Computed values

compound	space group	method	remark	formation energy [eV per atom]
Ti$_{3}$Pt$_{2}$PdCu$_{2}$Al	Amm2, orthorhombic	PBEsol	-	-0.64
InScGaY2N5	Cm	PET-MAD-S 1.6 (machine-learned potential)	-	-1.14
Hf$_{2}$TiS$_{2}$Se$_{4}$	P3m1, trigonal	HSE06+D3(BJ)	doubtful: it includes the strain energy of another functional's geometry	-1.54
Hf$_{2}$ZrSSe$_{5}$	Cm, monoclinic	optB88-vdW	-	-1.50
BaZn$_{2}$AgGe	I4mm, tetragonal	BEEF-vdW	doubtful: it includes the strain energy of another functional's geometry	-0.30
Pt$_{3}$TeS$_{4}$Se	R3, rhombohedral	SOGGA	doubtful: it includes the strain energy of another functional's geometry	-0.39
IrSi$_{2}$	P$\bar{6}$2m, hexagonal	HSE06	-	-0.29
ScZrRu$_{2}$	Fm$\bar{3}$m, cubic	TM	doubtful: it includes the strain energy of another functional's geometry	-0.62